ωB97M-V/SMD//B3LYP-D4 predicts that the Si-O bond of Si(OH)2-O in the Si(OH)2O(SiH2O)4 ring broken by aqueous H2PO4⁻, as a cluster model of SiO2 (associative attack at 1 molar etchant, with 3 more water molecules included explicitly) (remark: this method missed its lab check) has an electronic energy of the entrance-channel complex relative to the separated-reactant asymptote of -56.1 kJ/mol, an electronic energy ΔE of the first TS (formation of the silicon-oxygen bond) with the isolated reactants as zero of -39.8 kJ/mol, an electronic energy of the adduct intermediate relative to the separated reactants of -41.7 kJ/mol, an electronic energy ΔEel of the second TS (H transfer with rupture of the Si–O bond) referenced to the infinitely separated reactants of -17.3 kJ/mol and an E_elec(PC) rel. to isolated reactants of -61.6 kJ/mol. ωB97M-V/SMD//B3LYP-D4 predicts that Ge-N scission by HF at an oxidized Ge nitride surface (aqueous, cluster model GeF3-NH2) (associative attack at 1 molar etchant, with 3 more water molecules included explicitly) (remark: this method missed its lab check) has an electronic energy of the entrance-channel complex relative to the separated-reactant asymptote of -20.5 kJ/mol, a ΔEel (separated reactants → INT1 adduct) of -86.9 kJ/mol, a ΔE(TS2, 2 H transfers) relative to separated reactants of -77.8 kJ/mol, an electronic energy of the second intermediate (adduct) relative to the isolated reactants of -109.0 kJ/mol, a third-transition-state electronic energy ΔE measured from the isolated reactants (Ge–O bond making) of -106.3 kJ/mol and an electronic energy of the third intermediate (an adduct) with respect to the isolated reactants of -171.4 kJ/mol. ωB97M-V/SMD//B3LYP-D4 gives the oxidation of the Si–Si bond in the silicon cluster model SiF3-SiH2F by HO2⁻ in aqueous solution (explicit solvation by 3 extra waters, 1 molar etchant, oxidation in more than one elementary step) (remark: this method missed its lab check) an electronic energy of the entrance-channel complex relative to the separated-reactant asymptote of -45.2 kJ/mol, an electronic energy of the first saddle point (Si–O bond making with 2 H transfers) relative to the separated-reactant asymptote of -44.3 kJ/mol, a ΔEel (separated reactants → INT1 adduct) of -151.2 kJ/mol, an electronic energy of the second transition state relative to the separated reactants (Si-O forms, Si-O breaks and H transfer) of -98.3 kJ/mol, an electronic energy of the second intermediate relative to the separated reactants (with the bond whole) of -134.6 kJ/mol and an electronic energy of the third transition state relative to the separated reactants (Si-O forms, Si-Si breaks, O-O breaks and H transfer) of -103.1 kJ/mol. ωB97M-V/SMD//B3LYP-D4 predicts that F⁻-induced Ta–O bond scission in the Ta2O5 model cluster TaO(OH)2-OTaO(OH)2 in water (4 additional explicit water molecules, 1 M etchant, pathway in which the metal first binds the incoming group) (remark: this method missed its lab check; includes the metal's uptake of water; the metal may hold too few waters; forms with a further bridge, which can be much lower, were left out) has an electronic energy of the entrance-channel complex relative to the separated-reactant asymptote of -171.4 kJ/mol, an electronic energy ΔE of the first TS (formation of the tantalum-fluorine bond) with the isolated reactants as zero of -152.3 kJ/mol, a ΔEel(INT1, bond intact, new non-aqua ligand on the metal) vs. separated reactants of -210.2 kJ/mol, a ΔE(TS2, 2 H transfers) relative to separated reactants of -144.9 kJ/mol, an IM2 electronic energy vs. isolated reactants (non-water ligand added to metal, target bond unbroken) of -195.5 kJ/mol and an electronic energy of the third transition state (Ta–O bond breaking) with respect to the separated reactants of -148.7 kJ/mol. ωB97M-V/SMD//B3LYP-D4 gives the aqueous-phase scission of the Si-O linkage by F⁻ in the Si(CH3)2(OH)-OSi(OH)3 cluster representing a low-κ organosilicate dielectric (associative attack at 1 molar etchant, with 3 more water molecules included explicitly) (remark: this method missed its lab check) an electronic energy of the entrance-channel complex relative to the separated-reactant asymptote of -76.1 kJ/mol, an electronic energy of the adduct intermediate relative to the separated reactants of -31.8 kJ/mol, an Eel(TS2, Si–O cleavage) − Eel(separated reactants) of -16.2 kJ/mol and an E_elec(PC) rel. to isolated reactants of -44.7 kJ/mol. ωB97M-V/SMD//B3LYP-D4 gives the aqueous cleavage of the B-O bond of B(OH)F-OSi(OH)3 (a cluster model of borosilicate glass) by HF with HCl (3 further explicit waters, etchant at 1 mol/L, its parts already together, associative path) (remark: this method missed its lab check) an electronic energy of the entrance-channel complex relative to the separated-reactant asymptote of -51.9 kJ/mol, a TS1 electronic energy relative to infinitely separated reactants (B-F bond forming, H transferring) of -42.0 kJ/mol, a ΔEel (separated reactants → INT1 adduct) of -81.1 kJ/mol, a ΔE_elec of the H-transfer transition state TS2 vs. separated reactants of -72.5 kJ/mol, an electronic energy of the second intermediate (adduct) relative to the isolated reactants of -73.9 kJ/mol and an E_elec(PC) rel. to isolated reactants of -83.3 kJ/mol. ωB97M-V/SMD//B3LYP-D4 gives the aqueous cleavage of the Si-O bond of Si(OH)3-OPO(OH)2 (a cluster model of phosphosilicate glass) by HF2⁻ with NH4⁺ (with 3 extra water molecules treated explicitly, 1 mol L⁻¹ preassembled etchant, via an associative pathway) (remark: this method missed its lab check) an electronic energy of the entrance-channel complex relative to the separated-reactant asymptote of -85.3 kJ/mol, an electronic energy of the first saddle point (Si–F bond making with 2 H transfers) relative to the separated-reactant asymptote of -57.4 kJ/mol, an electronic energy of the adduct intermediate relative to the separated reactants of -115.3 kJ/mol, an electronic energy ΔEel of the second TS (H transfer with rupture of the Si–O bond) referenced to the infinitely separated reactants of -85.8 kJ/mol and an E_elec(PC) rel. to isolated reactants of -107.4 kJ/mol. ωB97M-V/SMD//B3LYP-D4 predicts that the aqueous cleavage of the Sc-O bond of Sc(OH)2(H2O)-OSi(OH)3 (a cluster model of a silicate of Sc) by acid hydrolysis with H3O⁺ (3 further explicit waters, etchant at 1 mol/L, hydrolysis) (remark: this method missed its lab check; includes the metal's uptake of water; the metal may hold too few waters; forms with a further bridge, which can be much lower, were left out) has an electronic energy of the entrance-channel complex relative to the separated-reactant asymptote of -169.6 kJ/mol, a transition-state electronic energy for Sc–O bond cleavage relative to separated reactants of -109.6 kJ/mol and an E_elec(PC) rel. to isolated reactants of -141.9 kJ/mol. ωB97M-V/SMD//B3LYP-D4 gives Mo-N scission by HCl at an oxidized Mo nitride surface (aqueous, cluster model MoO2(OH)-NHMoO2OH) (via initial addition of the incoming ligand to the metal, 1 M etchant as a preformed complex, 3 added explicit waters) (remark: this method missed its lab check; includes the metal's uptake of water; the metal may hold too few waters; forms with a further bridge, which can be much lower, were left out) an electronic energy of the entrance-channel complex relative to the separated-reactant asymptote of -106.9 kJ/mol, an electronic energy ΔE of the first TS (formation of the molybdenum-chlorine bond) with the isolated reactants as zero of -81.5 kJ/mol, a ΔE_elec (separated reactants → INT, bond intact, new metal-bound group other than H2O) of -105.8 kJ/mol, an electronic energy ΔEel of the second TS (H transfer with rupture of the Mo–N bond) referenced to the infinitely separated reactants of -73.8 kJ/mol and an E_elec(PC) rel. to isolated reactants of -164.0 kJ/mol. ωB97M-V/SMD//B3LYP-D4 predicts that the aqueous cleavage of the Si-P bond of SiH2(OH)-PH2 (a cluster model of phosphorus-doped silicon) by HF2⁻ with NH4⁺ (3 further explicit waters, etchant at 1 mol/L, its parts already together, associative path) (remark: this method missed its lab check) has an electronic energy of the entrance-channel complex relative to the separated-reactant asymptote of -29.1 kJ/mol, an electronic energy of the first saddle point (Si–F bond making with 2 H transfers) relative to the separated-reactant asymptote of 4.4 kJ/mol, an electronic energy of the adduct intermediate relative to the separated reactants of -23.0 kJ/mol, an electronic energy of transition state 2, where the silicon–phosphorus bond breaks and 2 hydrogen transfers occur, relative to infinitely separated reactants of 0.5 kJ/mol and an E_elec(PC) rel. to isolated reactants of -134.0 kJ/mol. ωB97M-V/SMD//B3LYP-D4 gives the aqueous cleavage of the Si-Sb bond of SiF3-SbH2 (a cluster model of antimony-doped silicon) by F⁻ (associative attack at 1 molar etchant, with 3 more water molecules included explicitly) (remark: this method missed its lab check) an electronic energy of the entrance-channel complex relative to the separated-reactant asymptote of -23.9 kJ/mol, a ΔEel (separated reactants → INT1 adduct) of -87.7 kJ/mol, an E_elec of the Si–O bond-forming transition state TS2 relative to the sum of the isolated reactant energies of -70.0 kJ/mol, an electronic energy of the second intermediate (adduct) relative to the isolated reactants of -86.6 kJ/mol, an electronic energy of the third transition state (Si–Sb bond breaking) with respect to the separated reactants of -64.6 kJ/mol and a relative electronic energy of the third intermediate, post-cleavage with a new group bonded to the central atom, referenced to the infinitely separated reactants of -73.2 kJ/mol. ωB97M-V/SMD//B3LYP-D4 gives Al-O bond scission by aqueous OH⁻ in Al(OH)2(H2O)-OSi(OH)3 (a model cluster for Al silicate) (3 extra explicit H2O, [etchant] = 1 M, hydrolysis pathway) (remark: this method missed its lab check; includes the metal's uptake of water; the metal may hold too few waters; forms with a further bridge, which can be much lower, were left out) an electronic energy of the entrance-channel complex relative to the separated-reactant asymptote of -165.4 kJ/mol, a transition-state electronic energy for Al–O bond cleavage relative to separated reactants of -109.2 kJ/mol and an E_elec(PC) rel. to isolated reactants of -140.6 kJ/mol. ωB97M-V/SMD//B3LYP-D4 predicts that the oxidation by aqueous H2O2 plus F⁻ anion of the Si-Si back bond of SiHF-Si on an edge of an H-capped Si10 cluster ((100) model) (1 mol dm⁻³ preassociated etchant, 3 further water molecules treated explicitly, oxidation in more than one elementary step) (remark: this method missed its lab check) has an electronic energy of the entrance-channel complex relative to the separated-reactant asymptote of -40.3 kJ/mol, a ΔEel (separated reactants → INT1 adduct) of -42.3 kJ/mol, a ΔE(TS2, 2 H transfers) relative to separated reactants of -17.3 kJ/mol, an electronic energy of the second intermediate (adduct) relative to the isolated reactants of -34.7 kJ/mol, an electronic energy of the third transition state relative to the separated reactants (2 Si-O bonds form, Si-Si breaks and O-O breaks) of 17.1 kJ/mol and an E_elec(PC) rel. to isolated reactants of -568.7 kJ/mol. ωB97M-V/SMD//B3LYP-D4 gives In–Sb bond cleavage in In(OH)2(H2O)-SbH2 (a cluster model of InSb) by HBr in aqueous solution (via initial addition of the incoming ligand to the metal, 1 M etchant as a preformed complex, 3 added explicit waters) (remark: this method missed its lab check; includes the metal's uptake of water; the metal may hold too few waters) an electronic energy of the entrance-channel complex relative to the separated-reactant asymptote of -131.2 kJ/mol, a ΔEel(INT1, bond intact, new non-aqua ligand on the metal) vs. separated reactants of -138.7 kJ/mol, a ΔE_elec of the H-transfer transition state TS2 vs. separated reactants of 0.0 kJ/mol, an IM2 electronic energy vs. isolated reactants (non-water ligand added to metal, target bond unbroken) of -58.1 kJ/mol, an electronic energy of the third transition state (In–Sb bond breaking) with respect to the separated reactants of -39.8 kJ/mol and an E_elec(PC) rel. to isolated reactants of -68.0 kJ/mol. ωB97M-V/SMD//B3LYP-D4 predicts that the aqueous cleavage of the Si-C bond of Si(OH)3-C6H5 (a cluster model of a low-k film, as made or after a plasma) by HF2⁻ (3 further explicit waters, etchant at 1 mol/L, associative path) (remark: this method missed its lab check) has an electronic energy of the entrance-channel complex relative to the separated-reactant asymptote of -57.9 kJ/mol, an electronic energy ΔE of the first TS (formation of the silicon-fluorine bond) with the isolated reactants as zero of -8.1 kJ/mol, an electronic energy of the adduct intermediate relative to the separated reactants of -33.1 kJ/mol, an electronic energy ΔEel of the second TS (H transfer with rupture of the Si–C bond) referenced to the infinitely separated reactants of 59.9 kJ/mol and an E_elec(PC) rel. to isolated reactants of -160.5 kJ/mol. ωB97M-V/SMD//B3LYP-D4 predicts that oxidation of the Ge-Ge bond of cluster-model germanium, GeH(GeH3)(OH)-GeH3, by peracetic acid (PAA) with added HF in water (1 mol dm⁻³ preassociated etchant, 3 further water molecules treated explicitly, oxidation in more than one elementary step) (remark: this method missed its lab check) has an electronic energy of the entrance-channel complex relative to the separated-reactant asymptote of -43.4 kJ/mol, an electronic energy of the adduct intermediate relative to the separated reactants of -31.5 kJ/mol and an E_elec(PC) rel. to isolated reactants of -432.2 kJ/mol. ωB97M-V/SMD//B3LYP-D4 predicts that breaking of the Si-H bond of Si(OH)3-H by OH⁻ ions accompanied by N(CH3)4⁺ in aqueous solution (with 3 extra water molecules treated explicitly, 1 mol L⁻¹ preassembled etchant, via an associative pathway) (remark: this method missed its lab check) has an electronic energy of the entrance-channel complex relative to the separated-reactant asymptote of -89.2 kJ/mol, an electronic energy ΔE of the first TS (formation of the silicon-oxygen bond) with the isolated reactants as zero of -40.7 kJ/mol, an electronic energy of the adduct intermediate relative to the separated reactants of -75.9 kJ/mol, an electronic energy of TS2 (Si–H bond cleavage and H transfer) relative to separated reactants of -28.4 kJ/mol and an E_elec(PC) rel. to isolated reactants of -142.9 kJ/mol. ωB97M-V/SMD//B3LYP-D4 predicts that the Si(OSiH3)2F-OSiH3 + H2O Si-O bond-cleavage step in water with CH3COOH help, on a cluster model of SiO2 (associative attack at 1 molar etchant, with 3 more water molecules included explicitly) (remark: this method missed its lab check) has an electronic energy of the entrance-channel complex relative to the separated-reactant asymptote of -35.8 kJ/mol, an electronic energy ΔE of the first TS (formation of the silicon-oxygen bond) with the isolated reactants as zero of -23.9 kJ/mol, an electronic energy of the adduct intermediate relative to the separated reactants of -35.6 kJ/mol, an electronic energy of transition state 2, where the silicon–oxygen bond breaks and 2 hydrogen transfers occur, relative to infinitely separated reactants of 1.7 kJ/mol and an E_elec(PC) rel. to isolated reactants of -32.7 kJ/mol. ωB97M-V/SMD//B3LYP-D4 gives the aqueous oxidation of the Si-As bond of SiH2(OH)-AsH2 (a cluster model of arsenic-doped silicon) by H2O2 with F⁻ (1 mol dm⁻³ preassociated etchant, 3 further water molecules treated explicitly, oxidation in more than one elementary step) (remark: this method missed its lab check) an electronic energy of the entrance-channel complex relative to the separated-reactant asymptote of -41.2 kJ/mol, an electronic energy ΔE of the first TS (formation of the silicon-fluorine bond) with the isolated reactants as zero of -10.6 kJ/mol, a ΔEel (separated reactants → INT1 adduct) of -30.2 kJ/mol, an Eel(TS2, Si–As cleavage) − Eel(separated reactants) of -29.2 kJ/mol, an electronic energy of the post-cleavage intermediate Int2 (new ligand on the central atom) relative to the separated-reactant asymptote of -33.3 kJ/mol and an electronic energy of the third transition state relative to the separated reactants (As-O forms, O-O breaks and 2 H transfers) of 33.2 kJ/mol. ωB97M-V/SMD//B3LYP-D4 predicts that Ta–O bond scission in TaO(OH)2-OTaO(OH)2, a molecular model of Ta2O5, via acidic hydrolysis with H3O⁺ in water (4 extra explicit H2O, [etchant] = 1 M, hydrolysis pathway) (remark: this method missed its lab check; includes the metal's uptake of water; the metal may hold too few waters; forms with a further bridge, which can be much lower, were left out) has an electronic energy of the entrance-channel complex relative to the separated-reactant asymptote of -184.0 kJ/mol, a transition-state electronic energy for Ta–O bond cleavage relative to separated reactants of -118.8 kJ/mol and an E_elec(PC) rel. to isolated reactants of -144.9 kJ/mol. ωB97M-V/SMD//B3LYP-D4 predicts that the aqueous oxidation of the Si-Ge bond of SiH(GeH3)(OH)-GeH3 (a cluster model of SiGe) by H2O2 with HF (3 further explicit waters, etchant at 1 mol/L, its parts already together, multistep oxidation) (remark: this method missed its lab check) has an electronic energy of the entrance-channel complex relative to the separated-reactant asymptote of -36.2 kJ/mol, an electronic energy of the first saddle point (Si–O bond making with 5 H transfers) relative to the separated-reactant asymptote of 17.9 kJ/mol, an electronic energy of the adduct intermediate relative to the separated reactants of -9.3 kJ/mol, an electronic energy of the second transition state relative to the separated reactants (Ge-O forms, Si-Ge breaks, O-O breaks and 3 H transfers) of 37.7 kJ/mol and an E_elec(PC) rel. to isolated reactants of -502.9 kJ/mol. ωB97M-V/SMD//B3LYP-D4 gives the wet-etch step in which aqueous HF2⁻ breaks the Si-H bond of the silicon model cluster Si(SiH3)3-H (associative attack at 1 molar etchant, with 2 more water molecules included explicitly) (remark: this method missed its lab check) an electronic energy of the entrance-channel complex relative to the separated-reactant asymptote of -17.7 kJ/mol, an electronic energy ΔE of the first TS (formation of the silicon-fluorine bond) with the isolated reactants as zero of 23.7 kJ/mol, an electronic energy of the adduct intermediate relative to the separated reactants of 12.8 kJ/mol, an electronic energy of TS2 (Si–H bond cleavage and H transfer) relative to separated reactants of 49.2 kJ/mol and an E_elec(PC) rel. to isolated reactants of -66.0 kJ/mol. ωB97M-V/SMD//B3LYP-D4 gives the aqueous-phase hydrolysis of the Si-O linkage by water in the Si(OH)F2-OSiH3 cluster representing SiO2 (pure water, 4 explicit water molecules added, via the associative pathway) (remark: this method missed its lab check) an electronic energy of the entrance-channel complex relative to the separated-reactant asymptote of -39.0 kJ/mol, an electronic energy ΔE of the first TS (formation of the silicon-oxygen bond) with the isolated reactants as zero of -33.3 kJ/mol, a ΔEel (separated reactants → INT1 adduct) of -43.3 kJ/mol, a ΔE_elec of the H-transfer transition state TS2 vs. separated reactants of -34.0 kJ/mol, an electronic energy of the second intermediate (adduct) relative to the isolated reactants of -48.0 kJ/mol and an E_elec(TS3, H transfer) − ΣE_elec(isolated reactants) of -19.2 kJ/mol. ωB97M-V/SMD//B3LYP-D4 predicts that the aqueous cleavage of the Si-O bond of Si(OH)3-OSi(OH)3 (a cluster model of SiO2) by HF (2 further explicit waters, etchant at 1 mol/L, associative path) (remark: this method missed its lab check) has an electronic energy of the entrance-channel complex relative to the separated-reactant asymptote of -52.0 kJ/mol, a TS1 electronic energy relative to infinitely separated reactants (Si-F bond forming, H transferring) of -10.6 kJ/mol, a ΔEel (separated reactants → INT1 adduct) of -26.5 kJ/mol, a ΔE_elec of the H-transfer transition state TS2 vs. separated reactants of -26.3 kJ/mol, an electronic energy of the second intermediate (adduct) relative to the isolated reactants of -33.6 kJ/mol and an electronic energy of the third transition state (Si–O bond breaking) with respect to the separated reactants of -31.5 kJ/mol. ωB97M-V/SMD//B3LYP-D4 predicts that the scission of the Si-N bond of SiH(OH)2-NHSiH3 (a Si3N4 model cluster) by H2PO4⁻ in aqueous solution (associative attack at 1 molar etchant, with 3 more water molecules included explicitly) (remark: this method missed its lab check) has an electronic energy of the entrance-channel complex relative to the separated-reactant asymptote of -55.7 kJ/mol, an electronic energy ΔE of the first TS (formation of the silicon-oxygen bond) with the isolated reactants as zero of -14.5 kJ/mol, an electronic energy of the adduct intermediate relative to the separated reactants of -70.4 kJ/mol and an E_elec(PC) rel. to isolated reactants of -82.4 kJ/mol. ωB97M-V/SMD//B3LYP-D4 predicts that Si–N bond cleavage in SiF3-N(CH3)SiH3 (a cluster model of SiCN) by HF in aqueous solution (associative attack at 1 molar etchant, with 3 more water molecules included explicitly) (remark: this method missed its lab check) has an electronic energy of the entrance-channel complex relative to the separated-reactant asymptote of -21.1 kJ/mol, a TS1 electronic energy relative to infinitely separated reactants (Si-F bond forming, H transferring) of -13.9 kJ/mol, a ΔEel (separated reactants → INT1 adduct) of -55.9 kJ/mol, a ΔE_elec of the H-transfer transition state TS2 vs. separated reactants of -50.0 kJ/mol, an electronic energy of the second intermediate (adduct) relative to the isolated reactants of -90.5 kJ/mol and a third-transition-state electronic energy ΔE measured from the isolated reactants (Si–O bond making) of -83.2 kJ/mol. ωB97M-V/SMD//B3LYP-D4 gives the aqueous cleavage of the Si-O bond of Si(OH)2F-OH by HO2⁻ (keeping its O-O bond) (associative attack at 1 molar etchant, with 3 more water molecules included explicitly) (remark: this method missed its lab check) an electronic energy of the entrance-channel complex relative to the separated-reactant asymptote of -91.0 kJ/mol, an electronic energy ΔE of the first TS (formation of the silicon-oxygen bond) with the isolated reactants as zero of -63.3 kJ/mol, an electronic energy of the adduct intermediate relative to the separated reactants of -94.4 kJ/mol, an electronic energy ΔEel of the second TS (H transfer with rupture of the Si–O bond) referenced to the infinitely separated reactants of -28.7 kJ/mol and an E_elec(PC) rel. to isolated reactants of -66.1 kJ/mol. ωB97M-V/SMD//B3LYP-D4 predicts that the breaking of the silicon-silicon bond in SiH(SiH3)2-SiH3 (a molecular model of silicon) by the F⁻ ion in water (cluster-continuum, 1 added explicit waters, etchant at 1 M, addition–elimination via an adduct) (remark: this method missed its lab check; with so few waters the separated reactants lie too high, so the etchant seems too reactive) has an electronic energy of the entrance-channel complex relative to the separated-reactant asymptote of -29.7 kJ/mol, a ΔEel (separated reactants → INT1 adduct) of -28.8 kJ/mol, a second-transition-state electronic energy ΔE measured from the isolated reactants (Si–Si bond scission) of 29.8 kJ/mol, an electronic energy of the post-cleavage intermediate Int2 (new ligand on the central atom) relative to the separated-reactant asymptote of 22.4 kJ/mol, a relative electronic energy of TS3 (Si-O bond formation with one H transfer) vs. separated reactants of 35.5 kJ/mol and an E_elec(PC) rel. to isolated reactants of -89.7 kJ/mol. ωB97M-V/SMD//B3LYP-D4 predicts that the Si-Si bond oxidation of SiH3-SiH3 (silicon cluster model) by HO2⁻ in aqueous solution (explicit solvation by 4 extra waters, 1 molar etchant, oxidation in more than one elementary step) (remark: this method missed its lab check) has an electronic energy of the entrance-channel complex relative to the separated-reactant asymptote of -19.3 kJ/mol, an electronic energy ΔE of the first TS (formation of the silicon-oxygen bond) with the isolated reactants as zero of -23.4 kJ/mol, an electronic energy of the adduct intermediate relative to the separated reactants of -29.8 kJ/mol, an electronic energy of the second transition state relative to the separated reactants, Si-O forms, Si-Si breaks, O-O breaks and H transfer of 11.9 kJ/mol and an E_elec(PC) rel. to isolated reactants of -556.0 kJ/mol. ωB97M-V/SMD//B3LYP-D4 predicts that GeH(SiH3)(OH)-SiH3 + NH4⁺/F⁻ (aqueous Ge–Si cleavage, SiGe cluster model) (3 additional explicit water molecules, 1 M preassociated etchant, direct pathway without adduct formation) (remark: this method missed its lab check) has an electronic energy of the entrance-channel complex relative to the separated-reactant asymptote of -38.7 kJ/mol, a relative electronic energy of the bond-cleaved intermediate with a new group on the central atom (separated reactants as zero) of 75.1 kJ/mol, a ΔE_elec of the H-transfer transition state TS2 vs. separated reactants of 91.3 kJ/mol and an E_elec(PC) rel. to isolated reactants of -41.4 kJ/mol. ωB97M-V/SMD//B3LYP-D4 predicts that Ti–O bond cleavage in Ti(OH)3-OTi(OH)3 (a cluster model of TiO2) by H3PO4 in aqueous solution (4 additional explicit water molecules, 1 M etchant, pathway in which the metal first binds the incoming group) (remark: this method missed its lab check; includes the metal's uptake of water; the metal may hold too few waters; forms with a further bridge, which can be much lower, were left out) has an electronic energy of the entrance-channel complex relative to the separated-reactant asymptote of -116.7 kJ/mol, an electronic energy ΔE of the first TS (formation of the titanium-oxygen bond) with the isolated reactants as zero of -110.2 kJ/mol, a ΔE_elec (separated reactants → INT, bond intact, new metal-bound group other than H2O) of -143.8 kJ/mol, an Eel(TS2, Ti–O cleavage) − Eel(separated reactants) of -95.0 kJ/mol and an E_elec(PC) rel. to isolated reactants of -94.3 kJ/mol. ωB97M-V/SMD//B3LYP-D4 gives NH3-assisted hydrolysis of the Si–N bond in the silicon nitride cluster model Si(OH)2F-NHSiH3 in aqueous solution (associative attack at 1 molar etchant, with 3 more water molecules included explicitly) (remark: this method missed its lab check) an electronic energy of the entrance-channel complex relative to the separated-reactant asymptote of -57.0 kJ/mol, a TS1 electronic energy relative to infinitely separated reactants (Si-O bond forming, H transferring) of -30.7 kJ/mol, a ΔEel (separated reactants → INT1 adduct) of -66.3 kJ/mol, a ΔE_elec of the H-transfer transition state TS2 vs. separated reactants of -40.6 kJ/mol, an electronic energy of the second intermediate (adduct) relative to the isolated reactants of -69.5 kJ/mol and an electronic energy of the third transition state (Si–N bond breaking) with respect to the separated reactants of -54.9 kJ/mol.